When rhombohedral In₇N₃Sb₄ (space group R3) is calculated with HISS+SOC, the V/N is 23.9 Å^3/atom.